Simulation summary

Within DFT-LDA, ordered MoS0.25Se1.75 (#8) (+1.6% [010] uniaxial strain, lateral dimensions fixed) (remark: doubtful) is found to have a mean electron effective mass of 0.55 m_e.
Within GLLB-SC, SnSi3O8 (Cmmm) (+2.25% shear strain between [010] and [001]) is found to have a mean electron effective mass of 0.41 m_e.
zincblende CdS (#216) (under an applied pressure of 2 GPa) was studied in DFT-LDA, where its mean electron effective mass equals 0.12 m_e. When CdS (P63mc) at ambient pressure is measured, the electron mass is 0.21 m_e (average weighted mass).
Within rev-vdW-DF2, AgTlTeO3 (Iba2) (+1.12% shear strain between [100] and [010]) is found to have a mean electron effective mass of 0.58 m_e.
Ca2SnTeO6 (#12) (biaxially strained by +0.5% in the (001) plane) was studied in GGA-PBE, where its mean electron effective mass equals 0.45 m_e.
ordered Mg0.5Zn0.5Se (#156) was studied in GGA-PBE, where its mean electron effective mass equals 0.13 m_e.
ordered In4Ge0.5Si0.5O8 (#2) was studied in GGA-PBE, where its mean electron effective mass equals 0.22 m_e.
Within r2SCAN+D4, ordered Mg0.5Zn0.5Cl2 (#12) is found to have a mean electron effective mass of 0.50 m_e.
Within r²SCAN, HfPtSi (hafnium platinum silicide) (#216) is found to have a mean electron effective mass of 1.02 m_e.
WMo3S8 (Imm2) was studied in GFN1-xTB (tight binding) (remark: doubtful: it relaxed to a cell whose proportions differ from the given one's by over 8%), where its mean electron effective mass equals 0.83 m_e.
Within GFN1-xTB (tight binding), ordered W0.5Mo0.5SSe (#187) (remark: doubtful: it relaxed to a cell whose proportions differ from the given one's by over 8%) is found to have a mean electron effective mass of 0.59 m_e.
SrPbHf2S6 (strontium lead hafnium sulfide) (#38) was studied in PW91, where its mean electron effective mass equals 0.41 m_e.
ordered LiTa0.5Nb0.5O3 (#146) was studied in LAK (remark: doubtful), where its mean electron effective mass equals 1.33 m_e.
TlKPb2I6 (thallium potassium lead iodide) (#123) was studied in GGA-PBE, where its mean electron effective mass equals 0.15 m_e.
Rb2TaNbO6 (Fm-3m) was studied in GGA-PBE, where its mean electron effective mass equals 0.40 m_e.
Ga3Al3PAs5 (#156) (cell parameters taken from In3Al3PAs5) was studied in GGA-PBEsol, where its mean electron effective mass equals 0.04 m_e.